Computed values

- amorphous In3GaZn2O8 capped with amorphous Al2O3, added W atom (bonded to 6 O at 1.78 to 2.17 Å; 6.6 Å into the amorphous In3GaZn2O8 from the interface) at W on In's site with added H (charge +3; spin moment 1 μB; 7.0 Å into the amorphous In3GaZn2O8 from the interface) in a stack: HSE (remark: one small model of the interface; includes a wider rearrangement of the stack) net charge on W from ground-state IAO population analysis 1.84 e
- amorphous InGaZnO4 capped with amorphous Al2O3, added W atom (bonded to 4 O at 1.74 to 1.82 Å; 1.4 Å into the amorphous InGaZnO4 from the interface) at W on Ga's site with added F (charge +2; at the interface) in a stack: HSE (remark: one small model of the interface; includes a wider rearrangement of the stack; atoms move off their sites) net charge on W from ground-state IAO population analysis 1.99 e
- monolayer WSe2 capped with amorphous HfO2, W atom (bonded to 5 Se at 2.47 to 2.52 Å; 2.9 Å from the defect's centre; 3.0 Å into the monolayer WSe2 from the other interface) at a Se vacancy with added 2 F (charge -1; spin moment 1 μB; 1.3 Å into the monolayer WSe2 from the interface) in a stack: HSE06 on HSE06+D3(BJ) geometries (remark: one small model of the interface) net charge on W from ground-state IAO population analysis 0.35 e